DFT results

With rev-vdW-DF2, we obtain for Ta$_5$W$_3$ (Im$\bar{3}$m, cubic) (remark: doubtful: it includes the strain energy of another functional's geometry) a ΔE$_{mix}$ vs. Im$\bar{3}$m W and Im$\bar{3}$m Ta of -69.20 meV atom⁻¹.